Computed values

F-decorated V_O near the interface between the (001) face of monoclinic HfO2 and amorphous SiO2, 6.2 Å into the a-SiO2 from interface 1 / r2SCAN (remark: one site in one model; not checked against measurements) / binding energy (positive if bound) relative to a free F atom (charge +1 before and after): 7.00 eV / binding energy (positive if bound) relative to a free F atom (charge 0 before and after): 3.71 eV / binding energy (positive if bound) relative to a free F atom (Fermi level at mid-gap of monoclinic HfO2): 5.23 eV / binding energy (positive if bound) relative to a free F atom (Fermi level at the CBM of monoclinic HfO2): 4.66 eV
•N≡Ga2Al dangling bond with an added F, near the interface of Si3N4 on polar-face Al0.25Ga0.75N, distance from interface 2 1.0 Å, within Al0.25Ga0.75N, (000-1) N-face in contact with Si3N4 / r2SCAN (remark: one site in one model; the defect moves or rebonds away from this site; the site was built around H, so may be tight; a lower structure may be missing; the passivant doesn't stay bonded at the defect; its depth differs with its charge; not checked against measurements) / binding energy (positive if bound) relative to a free F atom (charge -1 before and after): 3.53 eV / binding energy (positive if bound) relative to a free F atom (Fermi level at mid-gap of Al0.25Ga0.75N): 3.72 eV / binding energy (positive if bound) relative to a free F atom (Fermi level at the CBM of Al0.25Ga0.75N): 5.17 eV
(V_O + F) near the interface of amorphous SiO2 with overlying orthorhombic Hf0.5Zr0.5O2(100), 1.9 Å into the a-SiO2 from interface 1 / HISS (remark: one site in one model; not checked against measurements) / binding energy (positive if bound) relative to a free F atom (charge +1 before and after): 6.40 eV / binding energy (positive if bound) relative to a free F atom (charge 0 before and after): 3.08 eV / binding energy (positive if bound) relative to a free F atom (Fermi level at mid-gap of orthorhombic Hf0.5Zr0.5O2): 5.02 eV / binding energy (positive if bound) relative to a free F atom (Fermi level at the CBM of orthorhombic Hf0.5Zr0.5O2): 6.65 eV
O vacancy with added F near the amorphous HfO2/amorphous Al2O3 interface, 0.9 Å into the a-HfO2 from interface 1 / HISS (remark: one site in one model; a nearby site is lower; a lower state of another sort isn't counted; not checked against measurements) / binding energy (positive if bound) relative to a free F atom (charge +1 before and after): 7.43 eV
regular Si-Si bond near the Si4O5N2/Si(001) interface with an F atom added, 0.1 Å into the a-Si4O5N2 from interface 2 / r2SCAN (remark: one site in one model; a lower state of another sort isn't counted; not checked against measurements) / binding energy (positive if bound) relative to a free F atom (Fermi level at the VBM of Si): 4.13 eV